1. Al₃NO₃ (No. 166), (11-23)-oriented surface: r²SCAN+rVV10 surface energy σ 2.5 J/m2
2. Fe₂O₁₄P₄Sr (No. 2): r²SCAN+U+rVV10 K_0 80 GPa